First-principles data

Compound, System, Functional, Remark, Segregation energy from a substitutional site in bulk Al3Sc (negative if bound) [eV]
Ni_Al substitutional defect at the Σ3 (112)[1-10] symmetric tilt GB in Al3Sc (L1_2), "solute at the Al site with the most free volume, 1 atom per 1.64 nm²", DFT-r2SCAN, not checked against measurements, 0.36